At the HSE06 + spin-orbit coupling level, γ-In2Se3 shows a undoped conductivity over relaxation time (900 K) of 5.9e-05 ×10¹⁸ per Ω m s. According to r2SCAN + spin-orbit coupling, Rb2AgAsS4 [P-1] has a undoped conductivity over relaxation time (best conducting, 900 K) of 0.00014 ×10¹⁸ per Ω m s, a undoped conductivity over relaxation time (second, 900 K) of 3.9e-05 ×10¹⁸ per Ω m s and a undoped conductivity over relaxation time (third, 900 K) of 1.8e-05 ×10¹⁸ per Ω m s. According to HSE06 + spin-orbit coupling, As2Te2Se [R-3m] has a undoped conductivity over relaxation time (300 K) of 1.5e-05 ×10¹⁸ per Ω m s. According to r2SCAN + spin-orbit coupling, trirutile ZnSb2O6 has a undoped conductivity over relaxation time (900 K) of 0.00053 ×10¹⁸ per Ω m s.